DFT results

LDA gives Mg2Si (Fm-3m, no. 225) (-1.2% axial strain in the [001] direction) a lowest Γ-point phonon frequency excluding acoustic modes (imaginary reported as negative) of 272.9 cm⁻¹.

r2SCAN gives Hf3N4 (C2/m, no. 12) ((001)-plane biaxial strain: -2.25%) a lowest Γ-point phonon frequency excluding acoustic modes (imaginary reported as negative) of 102.5 cm⁻¹.

PET-OMat-S (machine-learned potential) predicts that Sn2CGe (P63mc) (-1.2% biaxial strain in the (10-10) plane) has a lowest Γ-point phonon frequency excluding acoustic modes (imaginary reported as negative) of 18.88 cm⁻¹.

rVV10 predicts that Zr2PbGeS6Se2 (Cm, no. 8) ((100)-plane biaxial strain: +0.5%) has a lowest Γ-point phonon frequency excluding acoustic modes (imaginary reported as negative) of 26.20 cm⁻¹.

HSE06 gives Hf2Nb2CN3 (P-3m1, no. 164) a lowest Γ-point phonon frequency excluding acoustic modes (imaginary reported as negative) of 98.49 cm⁻¹.

PET-MAD-S 1.6 (machine-learned potential) predicts that Hg6S5Se (P3m1) has a lowest Γ-point phonon frequency excluding acoustic modes (imaginary reported as negative) of 14.89 cm⁻¹.

r2SCAN predicts that AgC2N3 (Pnma, no. 62) (-3% strain along [001], no Poisson relaxation) has a lowest Γ-point phonon frequency excluding acoustic modes (imaginary reported as negative) of -42.19 cm⁻¹, a one-third of the trace of the high-frequency dielectric tensor of 3.505 and a direction-averaged n(0) of 1.872.

LDA gives RuNO2F6 (Cmmm) a lowest Γ-point phonon frequency excluding acoustic modes (imaginary reported as negative) of -45.82 cm⁻¹.